Task: estimate the AM05 result for hexagonal nickel selenide [P63/mmc] (+2% isotropic strain within the (0001) plane).
Answer: density of electronic states g(E) within roughly 0.2 eV on either side of the Fermi level 0.690 states/eV per atom

Q: What does PBEsol give for Cu2WO4 [Fd-3m]?
A: The conduction-band effective mass is 0.44 m0.

Q: What does HSE06 give for MoAsF [R3m] (+1.5% uniaxial strain parallel to [1-100])?
A: The calculated E_gap is 1.82 eV.

Task: estimate the PBE result for Cd4PTe2Br [Pmm2] (+1.6% uniaxial strain parallel to [100]).
Answer: length of lattice vector a 4.630 Å, unit-cell parameter b 9.355 Å, unit-cell parameter c 6.317 Å, crystal density 4.950 g/cm^3, mean nearest-neighbour (NN) spacing 2.661 Å and shortest center-to-vertex distance in the Te coordination polyhedron 2.778 Å